Q: What does r2SCAN+rVV10 give for C18H34CoN4O14 (space group P-1)?
A: The electron density-of-states effective mass is 14 m0, the effective density of states for electrons at T = 300 K is 1.4e+21 per cm³, the separation between the lowest conduction band and the next one of the same spin is 0.20 eV, the absolute energy difference between the majority- and minority-spin conduction band edges is 0.20 eV, the hole DOS mass mdh is 15 m0 and the effective valence band density of states (300 K) is 1.5e+21 per cm³.

Task: estimate the r2SCAN+U result for sodium cobalt carbonophosphate (space group P21).
Answer: electron density-of-states effective mass 34 m0, effective density of states for electrons at T = 300 K 4.9e+21 per cm³, separation between the lowest conduction band and the next one of the same spin 0.00 eV, hole DOS mass mdh 17 m0, effective valence band density of states (300 K) 1.7e+21 per cm³ and E(VB) − E(VB−1) in the spin channel of the valence-band maximum 0.09 eV

Q: What does r2SCAN meta-GGA give for Rb3AuSn4 (space group Pmmn)?
A: The electron density-of-states effective mass is 0.83 m0, the effective density of states for electrons at T = 300 K is 1.9e+19 per cm³, the energy difference between the first and second conduction bands is 0.00 eV, the effective mass of a hole (m*h) is 0.48 m0, the hole DOS mass mdh is 2.0 m0 and the effective valence band density of states (300 K) is 6.9e+19 per cm³.

Q: What does r2SCAN+rVV10 give for V2Ba3Se8 (space group R-3m)?
A: The electron density-of-states effective mass is 6.0 m0, the effective density of states for electrons at T = 300 K is 3.7e+20 per cm³, the energy difference between the first and second conduction bands is 0.11 eV, the effective mass of a hole (m*h) is 0.51 m0, the hole DOS mass mdh is 1.2 m0 and the effective valence band density of states (300 K) is 3.3e+19 per cm³.